Relaxed structures from a DFT study of MoO2Cl2 adsorbed on bare WC(0001), ending in W

They can include metastable forms and reference structures, such as a clean host or a free molecule. Learned potentials proposed many of the starting structures, and made any amorphous part.

A slab (C36Cl2MoO2W48), relaxed in r2SCAN+rVV10 with the first 36 atoms held:
89
Lattice="10.0706 0 0 -5.0353 8.7213 0 0 0 29" pbc="T T F"
W 0 0 5
W 5.035 0 5
W 2.518 1.454 5
W 7.553 1.454 5
W 0 2.907 5
W 5.035 2.907 5
W -2.518 4.361 5
W 2.518 4.361 5
W 0 5.814 5
W 5.035 5.814 5
W -2.518 7.268 5
W 2.518 7.268 5
C 1.679 0 6.416
C 6.714 0 6.416
C -0.839 1.454 6.416
C 4.196 1.454 6.416
C 1.679 2.907 6.416
C 6.714 2.907 6.416
C -0.839 4.361 6.416
C 4.196 4.361 6.416
C -3.357 5.814 6.416
C 1.679 5.814 6.416
C -0.839 7.268 6.416
C 4.196 7.268 6.416
W 0 0 7.833
W 5.035 0 7.833
W 2.518 1.454 7.833
W 7.553 1.454 7.833
W 0 2.907 7.833
W 5.035 2.907 7.833
W -2.518 4.361 7.833
W 2.518 4.361 7.833
W 0 5.814 7.833
W 5.035 5.814 7.833
W -2.518 7.268 7.833
W 2.518 7.268 7.833
C 1.677 2.909 9.249
C 1.681 5.815 9.249
C 6.717 0.003 9.254
C 4.197 1.455 9.251
C 9.229 1.454 9.253
C 6.714 2.909 9.26
C -0.843 4.362 9.256
C 4.199 4.364 9.261
C 6.713 5.811 9.26
C -0.841 7.269 9.25
C 4.197 7.263 9.255
C -3.357 8.72 9.252
W 5.036 0.001 10.662
W 2.518 1.454 10.661
W 7.553 1.46 10.676
W -0.003 2.908 10.664
W 5.039 2.907 10.676
W 2.515 4.363 10.666
W 7.549 4.364 10.687
W 0.003 5.816 10.661
W 5.037 5.815 10.685
W -2.52 7.266 10.668
W 2.523 7.265 10.67
W 5.035 8.719 10.665
C 6.722 0.002 12.097
C 4.189 1.44 12.081
C 9.231 1.449 12.101
C 1.672 2.907 12.092
C 6.712 2.915 12.15
C -0.838 4.364 12.093
C 4.2 4.381 12.104
C 1.683 5.809 12.095
C 6.712 5.811 12.141
C -0.835 7.275 12.095
C 4.204 7.261 12.112
C -3.355 8.718 12.09
W 5.041 0.014 13.448
W 10.065 0.005 13.439
W 2.498 1.421 13.437
W 0.026 2.895 13.442
W 0.023 5.826 13.437
W -2.487 7.281 13.443
W 2.503 7.3 13.45
W 7.54 1.421 13.471
W 4.988 2.869 13.486
W 2.486 4.347 13.47
W -2.408 4.419 13.564
W 5.013 5.844 13.56
O 4.063 4.276 14.766
O 7.562 4.101 15.54
Mo 5.807 3.926 15.822
Cl 5.482 6.266 16.033
Cl 5.194 2.357 17.329

A slab (C36Cl2MoO2W48), relaxed in r2SCAN+rVV10 with the first 36 atoms held:
89
Lattice="10.0706 0 0 -5.0353 8.7213 0 0 0 29" pbc="T T F"
W 0 0 5
W 5.035 0 5
W 2.518 1.454 5
W 7.553 1.454 5
W 0 2.907 5
W 5.035 2.907 5
W -2.518 4.361 5
W 2.518 4.361 5
W 0 5.814 5
W 5.035 5.814 5
W -2.518 7.268 5
W 2.518 7.268 5
C 1.679 0 6.416
C 6.714 0 6.416
C -0.839 1.454 6.416
C 4.196 1.454 6.416
C 1.679 2.907 6.416
C 6.714 2.907 6.416
C -0.839 4.361 6.416
C 4.196 4.361 6.416
C -3.357 5.814 6.416
C 1.679 5.814 6.416
C -0.839 7.268 6.416
C 4.196 7.268 6.416
W 0 0 7.833
W 5.035 0 7.833
W 2.518 1.454 7.833
W 7.553 1.454 7.833
W 0 2.907 7.833
W 5.035 2.907 7.833
W -2.518 4.361 7.833
W 2.518 4.361 7.833
W 0 5.814 7.833
W 5.035 5.814 7.833
W -2.518 7.268 7.833
W 2.518 7.268 7.833
C 4.195 1.453 9.246
C 1.672 2.908 9.249
C 6.719 2.905 9.249
C -0.837 4.355 9.249
C 4.195 4.362 9.248
C 1.681 5.817 9.25
C 6.711 5.814 9.246
C -0.837 7.268 9.246
C 1.674 0.003 9.25
C 6.719 0.001 9.259
C 9.229 1.452 9.267
C 4.195 7.273 9.261
W 5.037 0.002 10.662
W 10.066 0.004 10.696
W 2.514 1.455 10.663
W 7.56 1.452 10.694
W -0.003 2.901 10.69
W 5.038 2.907 10.658
W -2.515 4.361 10.662
W 2.511 4.359 10.662
W 0.002 5.807 10.66
W 5.034 5.818 10.669
W -2.518 7.269 10.658
W 2.519 7.269 10.685
C 1.692 0.002 12.078
C 6.706 0.007 12.118
C 4.185 1.452 12.084
C 1.68 2.908 12.098
C 6.714 2.918 12.074
C -0.844 4.363 12.091
C 4.19 4.361 12.077
C 1.678 5.808 12.079
C 6.715 5.802 12.085
C -0.834 7.261 12.071
C 4.212 7.277 12.13
C 9.231 1.453 12.171
W 2.55 1.465 13.437
W 5.023 2.916 13.427
W -2.522 4.379 13.436
W 2.543 4.368 13.442
W -0.011 5.835 13.442
W 5.057 5.772 13.448
W -2.496 7.255 13.428
W -0.043 8.706 13.438
W 0.029 2.955 13.539
W 2.468 7.253 13.505
W 7.421 1.522 13.553
W -4.873 8.635 13.589
O 3.291 8.586 14.692
Mo -0.722 1.395 15.583
O 0.534 0.105 15.658
Cl 0.161 3.518 16.146
Cl 7.047 1.88 16.188

A slab (C36Cl2MoO2W48), relaxed in r2SCAN+rVV10 with the first 36 atoms held:
89
Lattice="10.0706 0 0 -5.0353 8.7213 0 0 0 29" pbc="T T F"
W 0 0 5
W 5.035 0 5
W 2.518 1.454 5
W 7.553 1.454 5
W 0 2.907 5
W 5.035 2.907 5
W -2.518 4.361 5
W 2.518 4.361 5
W 0 5.814 5
W 5.035 5.814 5
W -2.518 7.268 5
W 2.518 7.268 5
C 1.679 0 6.416
C 6.714 0 6.416
C -0.839 1.454 6.416
C 4.196 1.454 6.416
C 1.679 2.907 6.416
C 6.714 2.907 6.416
C -0.839 4.361 6.416
C 4.196 4.361 6.416
C -3.357 5.814 6.416
C 1.679 5.814 6.416
C -0.839 7.268 6.416
C 4.196 7.268 6.416
W 0 0 7.833
W 5.035 0 7.833
W 2.518 1.454 7.833
W 7.553 1.454 7.833
W 0 2.907 7.833
W 5.035 2.907 7.833
W -2.518 4.361 7.833
W 2.518 4.361 7.833
W 0 5.814 7.833
W 5.035 5.814 7.833
W -2.518 7.268 7.833
W 2.518 7.268 7.833
C 1.675 0.004 9.253
C 6.713 0 9.254
C -0.839 1.457 9.266
C 4.194 1.452 9.254
C 1.674 2.908 9.257
C 6.714 2.904 9.255
C -0.838 4.358 9.259
C 4.199 4.361 9.253
C -3.357 5.814 9.257
C 1.682 5.815 9.252
C -0.841 7.271 9.254
C 4.199 7.269 9.255
W 0 0.003 10.675
W 5.034 0.003 10.665
W 7.549 1.445 10.675
W 2.512 1.457 10.669
W -0.003 2.912 10.69
W 5.035 2.902 10.664
W 2.527 4.36 10.663
W 7.554 4.354 10.671
W 0.006 5.814 10.663
W 5.035 5.813 10.665
W -2.524 7.278 10.663
W 2.524 7.267 10.665
C 1.676 0.011 12.097
C 4.188 1.442 12.105
C 1.674 2.918 12.114
C 6.702 2.872 12.08
C -0.839 4.364 12.129
C 4.203 4.358 12.112
C -3.361 5.826 12.091
C 1.714 5.805 12.067
C -0.852 7.283 12.084
C 4.207 7.255 12.106
C 1.672 8.707 12.116
C -0.844 1.463 12.154
W 2.509 1.483 13.449
W 5.002 2.872 13.447
W 2.534 4.361 13.446
W 2.557 7.252 13.447
W 7.485 1.438 13.472
W 0.006 2.99 13.534
W 7.467 4.326 13.471
W 5.05 5.808 13.484
W 0.079 5.867 13.46
W -2.535 7.3 13.476
W -5.014 8.701 13.465
W -0.001 8.704 13.482
O -3.263 5.843 14.786
O -0.91 7.212 14.776
Cl 9.234 1.399 15.263
Mo -1.257 5.15 15.454
Cl -0.477 4.022 17.253

A slab (C36Cl2MoO2W48), relaxed in rev-vdW-DF2 with the first 36 atoms held:
89
Lattice="10.1008 0 0 -5.0504 8.7475 0 0 0 29.087" pbc="T T F"
W 0 0 5.015
W 5.05 0 5.015
W 2.526 1.458 5.015
W 7.576 1.458 5.015
W 0 2.916 5.015
W 5.05 2.916 5.015
W -2.526 4.374 5.015
W 2.526 4.374 5.015
W 0 5.831 5.015
W 5.05 5.831 5.015
W -2.526 7.29 5.015
W 2.526 7.29 5.015
C 1.684 0 6.435
C 6.734 0 6.435
C -0.842 1.458 6.435
C 4.209 1.458 6.435
C 1.684 2.916 6.435
C 6.734 2.916 6.435
C -0.841 4.374 6.435
C 4.209 4.374 6.435
C -3.367 5.831 6.435
C 1.684 5.831 6.435
C -0.842 7.29 6.435
C 4.209 7.29 6.435
W 0 0 7.857
W 5.05 0 7.857
W 2.526 1.458 7.857
W 7.576 1.458 7.857
W 0 2.916 7.857
W 5.05 2.916 7.857
W -2.526 4.374 7.857
W 2.526 4.374 7.857
W 0 5.831 7.857
W 5.05 5.831 7.857
W -2.526 7.29 7.857
W 2.526 7.29 7.857
C 6.737 0.003 9.281
C 4.209 1.459 9.278
C 9.257 1.458 9.28
C 1.682 2.917 9.276
C 6.734 2.918 9.286
C -0.845 4.375 9.283
C 4.211 4.377 9.287
C 1.686 5.832 9.277
C 6.734 5.829 9.286
C -0.844 7.29 9.278
C 4.209 7.286 9.282
C -3.367 8.747 9.279
W 5.051 0.001 10.695
W 2.526 1.459 10.694
W 7.575 1.465 10.708
W -0.002 2.917 10.698
W 5.054 2.916 10.707
W 2.522 4.376 10.698
W 7.572 4.377 10.718
W 0.002 5.833 10.695
W 5.053 5.833 10.717
W -2.527 7.287 10.702
W 2.531 7.287 10.704
W 5.05 8.745 10.698
C 6.74 0.003 12.133
C 4.204 1.447 12.12
C 9.259 1.453 12.138
C 1.68 2.915 12.129
C -0.843 4.375 12.131
C 4.214 4.393 12.139
C 1.689 5.825 12.132
C -0.838 7.295 12.132
C 4.217 7.282 12.149
C -3.365 8.743 12.128
C 6.733 2.926 12.18
C 6.732 5.826 12.175
W 5.057 0.013 13.487
W 10.095 0.006 13.48
W 2.509 1.425 13.479
W 7.563 1.431 13.51
W 0.025 2.903 13.482
W 5.013 2.884 13.527
W 2.494 4.359 13.511
W 0.024 5.844 13.478
W -2.495 7.303 13.486
W 2.509 7.324 13.49
W -2.423 4.423 13.602
W 5.032 5.856 13.595
O 4.077 4.297 14.815
O 7.593 4.149 15.593
Mo 5.829 3.955 15.88
Cl 5.518 6.322 16.044
Cl 5.232 2.362 17.379

A slab (C36Cl2MoO2W48), relaxed in vdW-DF2 with the first 36 atoms held:
89
Lattice="10.3133 0 0 -5.1566 8.9315 0 0 0 29.6989" pbc="T T F"
W 0 0 5.12
W 5.156 0 5.12
W 2.579 1.489 5.12
W 7.735 1.489 5.12
W 0 2.977 5.12
W 5.156 2.977 5.12
W -2.579 4.466 5.12
W 2.579 4.466 5.12
W 0 5.954 5.12
W 5.156 5.954 5.12
W -2.579 7.443 5.12
W 2.579 7.443 5.12
C 1.719 0 6.571
C 6.876 0 6.571
C -0.859 1.489 6.571
C 4.297 1.489 6.571
C 1.719 2.977 6.571
C 6.876 2.977 6.571
C -0.859 4.466 6.571
C 4.297 4.466 6.571
C -3.438 5.954 6.571
C 1.72 5.954 6.571
C -0.859 7.443 6.571
C 4.297 7.443 6.571
W 0 0 8.022
W 5.156 0 8.022
W 2.579 1.489 8.022
W 7.735 1.489 8.022
W 0 2.977 8.022
W 5.156 2.977 8.022
W -2.579 4.466 8.022
W 2.579 4.466 8.022
W 0 5.954 8.022
W 5.156 5.954 8.022
W -2.579 7.443 8.022
W 2.579 7.443 8.022
C 1.719 -0.001 9.47
C 6.879 0.003 9.473
C 4.298 1.491 9.47
C 9.452 1.489 9.472
C 1.718 2.979 9.468
C 6.875 2.98 9.481
C -0.864 4.468 9.476
C 4.3 4.47 9.481
C 1.721 5.955 9.469
C 6.875 5.951 9.481
C -0.861 7.444 9.47
C 4.298 7.438 9.475
W 5.157 0.001 10.912
W 2.58 1.491 10.912
W 7.735 1.495 10.928
W -0.003 2.979 10.917
W 5.161 2.978 10.931
W 2.575 4.469 10.919
W 7.73 4.468 10.945
W 0.002 5.955 10.914
W 5.159 5.955 10.941
W -2.581 7.441 10.92
W 2.584 7.439 10.922
W -5.156 8.929 10.915
C 6.884 0 12.376
C 4.295 1.478 12.363
C 9.455 1.484 12.383
C 1.714 2.98 12.376
C 6.871 2.98 12.438
C -0.864 4.468 12.379
C 4.304 4.487 12.393
C 1.723 5.944 12.378
C 6.874 5.95 12.432
C -0.855 7.449 12.376
C 4.307 7.436 12.396
C -3.435 8.928 12.37
W -0.004 0.008 13.751
W 5.162 0.013 13.76
W 2.558 1.45 13.751
W 7.719 1.45 13.783
W 5.113 2.929 13.811
W 0.031 2.959 13.756
W 2.537 4.45 13.791
W 0.026 5.968 13.752
W -2.543 7.461 13.757
W 2.56 7.481 13.763
W -2.453 4.533 13.894
W 5.129 5.995 13.878
O 4.147 4.372 15.119
O 7.722 4.198 15.914
Mo 5.932 4.026 16.228
Cl 5.574 6.441 16.461
Cl 5.274 2.439 17.784

A slab (C36Cl2MoO2W48), relaxed in rev-vdW-DF2 with the first 36 atoms held:
89
Lattice="10.1008 0 0 -5.0504 8.7475 0 0 0 29.087" pbc="T T F"
W 0 0 5.015
W 5.05 0 5.015
W 2.526 1.458 5.015
W 7.576 1.458 5.015
W 0 2.916 5.015
W 5.05 2.916 5.015
W -2.526 4.374 5.015
W 2.526 4.374 5.015
W 0 5.831 5.015
W 5.05 5.831 5.015
W -2.526 7.29 5.015
W 2.526 7.29 5.015
C 1.684 0 6.435
C 6.734 0 6.435
C -0.842 1.458 6.435
C 4.209 1.458 6.435
C 1.684 2.916 6.435
C 6.734 2.916 6.435
C -0.841 4.374 6.435
C 4.209 4.374 6.435
C -3.367 5.831 6.435
C 1.684 5.831 6.435
C -0.842 7.29 6.435
C 4.209 7.29 6.435
W 0 0 7.857
W 5.05 0 7.857
W 2.526 1.458 7.857
W 7.576 1.458 7.857
W 0 2.916 7.857
W 5.05 2.916 7.857
W -2.526 4.374 7.857
W 2.526 4.374 7.857
W 0 5.831 7.857
W 5.05 5.831 7.857
W -2.526 7.29 7.857
W 2.526 7.29 7.857
C 1.68 0.004 9.28
C 6.734 0 9.281
C -0.841 1.461 9.293
C 4.206 1.457 9.281
C 1.679 2.916 9.284
C 6.734 2.913 9.282
C -0.841 4.371 9.285
C 4.211 4.373 9.28
C -3.367 5.832 9.283
C 1.687 5.833 9.279
C -0.843 7.293 9.28
C 4.212 7.291 9.282
W 0.001 0.003 10.707
W 5.049 0.003 10.697
W 7.572 1.449 10.708
W 2.519 1.462 10.703
W -0.003 2.921 10.724
W 5.051 2.911 10.698
W 2.534 4.372 10.696
W 7.576 4.367 10.703
W 0.006 5.832 10.696
W 5.05 5.831 10.698
W -2.531 7.299 10.695
W 2.531 7.289 10.698
C 1.682 0.01 12.135
C 4.201 1.445 12.141
C 6.725 2.881 12.118
C 4.218 4.373 12.149
C -3.37 5.843 12.125
C 1.718 5.822 12.103
C -0.855 7.304 12.118
C 4.221 7.277 12.143
C -0.846 1.469 12.189
C 1.677 2.928 12.153
C -0.842 4.379 12.165
C 1.677 8.732 12.152
W 7.508 1.441 13.513
W 2.517 1.489 13.491
W 5.018 2.88 13.488
W 7.491 4.341 13.512
W 2.543 4.377 13.486
W 5.066 5.827 13.525
W 0.077 5.888 13.5
W -2.541 7.32 13.516
W 2.564 7.273 13.487
W -5.03 8.728 13.506
W -0.001 8.732 13.523
W 0.005 2.997 13.575
O -3.273 5.857 14.838
O -0.911 7.236 14.826
Cl 9.261 1.399 15.31
Mo -1.255 5.167 15.507
Cl -0.431 4.015 17.274

A slab (C36Cl2MoO2W48), relaxed in vdW-DF2 with the first 36 atoms held:
89
Lattice="10.3133 0 0 -5.1566 8.9315 0 0 0 29.6989" pbc="T T F"
W 0 0 5.12
W 5.156 0 5.12
W 2.579 1.489 5.12
W 7.735 1.489 5.12
W 0 2.977 5.12
W 5.156 2.977 5.12
W -2.579 4.466 5.12
W 2.579 4.466 5.12
W 0 5.954 5.12
W 5.156 5.954 5.12
W -2.579 7.443 5.12
W 2.579 7.443 5.12
C 1.719 0 6.571
C 6.876 0 6.571
C -0.859 1.489 6.571
C 4.297 1.489 6.571
C 1.719 2.977 6.571
C 6.876 2.977 6.571
C -0.859 4.466 6.571
C 4.297 4.466 6.571
C -3.438 5.954 6.571
C 1.72 5.954 6.571
C -0.859 7.443 6.571
C 4.297 7.443 6.571
W 0 0 8.022
W 5.156 0 8.022
W 2.579 1.489 8.022
W 7.735 1.489 8.022
W 0 2.977 8.022
W 5.156 2.977 8.022
W -2.579 4.466 8.022
W 2.579 4.466 8.022
W 0 5.954 8.022
W 5.156 5.954 8.022
W -2.579 7.443 8.022
W 2.579 7.443 8.022
C 1.716 0.004 9.473
C 6.875 0 9.474
C -0.859 1.492 9.487
C 4.295 1.488 9.474
C 1.714 2.978 9.477
C 6.876 2.975 9.475
C -0.858 4.463 9.481
C 4.3 4.466 9.472
C -3.437 5.954 9.477
C 1.721 5.956 9.472
C -0.861 7.446 9.474
C 4.3 7.445 9.475
W 0 0.002 10.927
W 5.154 0.003 10.916
W 2.572 1.492 10.92
W 7.732 1.481 10.928
W -0.003 2.981 10.946
W 5.158 2.973 10.916
W 2.587 4.466 10.914
W 7.737 4.458 10.927
W 0.005 5.954 10.918
W 5.157 5.953 10.917
W 2.583 7.443 10.917
W -2.584 7.452 10.916
C 1.75 5.944 12.348
C 1.714 0.007 12.381
C -0.864 1.496 12.447
C 4.29 1.478 12.387
C 6.869 2.942 12.367
C 1.713 2.99 12.398
C -0.855 4.467 12.424
C 4.305 4.466 12.394
C -3.441 5.964 12.38
C 4.309 7.43 12.391
C -0.873 7.457 12.371
C 1.71 8.921 12.4
W 2.57 1.524 13.761
W 7.655 1.469 13.789
W 5.118 2.941 13.761
W 7.646 4.425 13.799
W 2.599 4.468 13.756
W 5.164 5.948 13.8
W 0.087 6.01 13.788
W 2.618 7.424 13.758
W -2.602 7.487 13.792
W -5.135 8.907 13.782
W 0.002 8.922 13.798
W 0.013 3.064 13.854
O -3.353 5.991 15.134
O -0.937 7.404 15.123
Cl 9.46 1.414 15.668
Mo -1.285 5.282 15.844
Cl -0.462 4.14 17.681
